Computed values

| compound | space group | case | functional | remark | surface energy [J/m²] |
|---|---|---|---|---|---|
| WRh3 | P63/mmc | (0001) surface plane, 4.3 Å thick film | BLYP | doubtful: it includes the strain energy of another functional's geometry | 1.55 |
| NiAs2 | C2/c | (001) surface, 7.9 Å film | PBE | doubtful: it includes the strain energy of another functional's geometry | 0.90 |
| RuRhCoAl3 | Amm2 | (010) surface plane, 10.3 Å thick film | LDA | doubtful: it includes the strain energy of another functional's geometry | 2.59 |
| ordered Hf0.25Ti0.75 | P63/mmc | (0001) surface plane, 4.7 Å thick film | PET-OMat-S (machine-learned potential) | - | 1.53 |